1. CdLi₂Mn₃O₈ in R3̄m: r2SCAN largest spin moment on one atom 2.584 μB